Computed values

| Crystal | Case | Functional | Remark | Result |
|---|---|---|---|---|
| HCOOH* → HCOO* + H* on Cp-precovered Ir(211) (1.6 Cp/nm²) | 1.82 nm² surface supercell | harmonic transition-state theory on r2SCAN+rVV10//rev-vdW-DF2 | the same calculation in rev-vdW-DF2 missed its lab check on clean surfaces' barriers; any barrier to entering the layer is left out | log10(reaction probability per collision from the gas) at 300 °C, site blocking by the layer ignored 0.0 |
| the reaction Cu(dmap)2* → Cu(dmap)* + dmap* on Al-terminated θ-CuAl2(001) precovered with 21.9 Cu per nm² | 1.83 nm² cell, dmap: 1-dimethylamino-2-propoxide | harmonic transition-state theory on optB88-vdW//rev-vdW-DF2 | the same calculation in rev-vdW-DF2 missed its lab check on clean surfaces' barriers; the layer has a lower arrangement that the search missed; the saddle has no imaginary mode on a rigid slab; the layer rearranges into a lower form than its reference; the layer is metastable; may be too fast, as any rise to the separated fragments isn't counted | log10 of the reaction probability per gas-surface collision at 300 °C 0.0 |
| the reaction MoO2Br2* → MoO2Br* + Br* on Si-terminated Mo3Si(110) precovered with 17.7 Mo per nm² | 1.35 nm² cell | harmonic transition-state theory on optB88-vdW//rev-vdW-DF2 | the same calculation in rev-vdW-DF2 missed its lab check on clean surfaces' barriers; may be too fast, as any rise to the separated fragments isn't counted | log10 of the reaction probability per gas-surface collision at 300 °C 0.0 |
| reaction Ru(cymene)(chd)* → Ru(cyclo[C(CH(CH2)(CH3))CHCHC(CH3)CHCH])(chd)* + H* on Ru(10-15) precovered with 11.8 H per nm² | 1.69 nm² cell, chd: 1,3-cyclohexadiene, cymene: p-cymene | harmonic transition-state theory on RPBE//rev-vdW-DF2 | the barrier may be far too high, as the path may not begin at the reactant's lowest pose; may be too fast, as any rise to the separated fragments isn't counted | log10(reaction probability per collision from the gas) at 300 °C, site blocking by the layer ignored -22.3 |
| dissociation of adsorbed CO into C and O adatoms on Mo(110) with 8.9 preadsorbed Cl atoms per nm² | 1.12 nm² surface supercell | harmonic transition-state theory on optB88-vdW//rev-vdW-DF2 | the same calculation in rev-vdW-DF2 missed its lab check on clean surfaces' barriers; the barrier may be too high, as the path starts above the reactants' lowest state; any barrier to entering the layer is left out | log10(reaction probability per collision from the gas) at 300 °C, site blocking by the layer ignored -8.2 |
| SiHCl₃(ads) → SiCl₃(ads) + H(ads) on TaSi₂(101̄2) (Si termination, Ta precoverage 17.7 nm⁻²) | 1.53 nm² surface supercell | harmonic transition-state theory on optB88-vdW//rev-vdW-DF2 | the same calculation in rev-vdW-DF2 missed its lab check on clean surfaces' barriers; the layer has a lower arrangement that the search missed; the surface itself rearranges; the path may rise further; only an estimate, as no saddle converged; may be too fast, as any rise to the separated fragments isn't counted | log10 of the reaction probability per gas-surface collision at 300 °C 0.0 |
| reaction Si2H6* → 2 SiH3* on Si-terminated tetragonal MoSi2(112) precovered with 1.8 C6H6 per nm² | 1.65 nm² surface supercell | harmonic transition-state theory on RPBE//rev-vdW-DF2 | - | log10(reaction probability per collision from the gas) at 300 °C, site blocking by the layer ignored -17.0 |
| the reaction Al(CH3)2Cl* → Al(CH3)Cl* + CH3* on Al/Co-terminated CoAl(110) precovered with 14.3 Al per nm² | 0.91 nm² cell | harmonic transition-state theory on r2SCAN+rVV10//rev-vdW-DF2 | the same calculation in rev-vdW-DF2 missed its lab check on clean surfaces' barriers; the slab's lower magnetic state isn't used; may be too fast, as any rise to the separated fragments isn't counted | log10 of the reaction probability per gas-surface collision at 300 °C 0.0 |
| HCOOH* → CHOH* + O* on Cp-precovered Rh(111) (1.3 Cp/nm²) | 1.57 nm² surface supercell | harmonic transition-state theory on RPBE//rev-vdW-DF2 | any barrier to entering the layer is left out | log10(reaction probability per collision from the gas) at 300 °C, site blocking by the layer ignored -15.1 |
| surface reaction CoCl₂* → CoCl* + Cl* over Si-terminated CoSi₂(111) with a preadsorbed Cl density of 9.0 per nm² | 1.12 nm² surface supercell | harmonic transition-state theory on optB88-vdW//rev-vdW-DF2 | the same calculation in rev-vdW-DF2 missed its lab check on clean surfaces' barriers; the saddle has no imaginary mode on a rigid slab; the surface itself rearranges; the layer rearranges into a higher form than its reference, and a lower one may exist; may include a further rebuilding of the surface; any barrier to entering the layer is left out; the saddle is mainly another motion than the bond's breaking | log10(reaction probability per collision from the gas) at 300 °C, site blocking by the layer ignored -4.1 |
| SiH₃CH₃* → CH₃* + SiH₃* step on Si-terminated NiSi₂(111) already holding 5.2 CH₂CHCH₂* per nm² | 1.15 nm² surface supercell | harmonic transition-state theory on RPBE//rev-vdW-DF2 | the layer has a lower arrangement that the search missed; the barrier may be too high, as the path starts above the reactants' lowest state; the layer rearranges into a higher form than its reference, and a lower one may exist; the search may have missed a lower arrangement of the layer | log10(reaction probability per collision from the gas) at 300 °C, site blocking by the layer ignored -41.8 |
| the reaction NH3* → NH2* + H* on Si-terminated NbSi2(10-12) precovered with 5.9 N per nm² | 1.53 nm² cell | harmonic transition-state theory on r2SCAN+rVV10//rev-vdW-DF2 | the same calculation in rev-vdW-DF2 missed its lab check on clean surfaces' barriers; the layer has a lower arrangement that the search missed; the surface itself rearranges; counts from the reactant's rearranged layer; the top may be too high, as its layer is in a higher form than the reactant's; any barrier to entering the layer is left out | log10(reaction probability per collision from the gas) at 300 °C, site blocking by the layer ignored -1.2 |